Simulation summary

With r²SCAN+D3(BJ), we obtain for C$_{4}$Se$_{6}$ (#14) (P = 1 GPa) (remark: doubtful) a direction-averaged hole mass m$_{h}$ (harmonic mean) of 1.468 m_e.
With HSE06, we obtain for ordered Hf$_{1.5}$Ti$_{1.5}$Ir (#155) a computed energy gap of 0.00 eV.